Formula; Symmetry; System; Theory; Computed energy gap [eV]
monoclinic Mg2SnZnO4; P2/m, #10; at p = 4 GPa; M06-SX; 1.3
monoclinic C30H10F6N2O4S2; P21/c, #14; at p = 2 GPa; rev-vdW-DF2; 0.6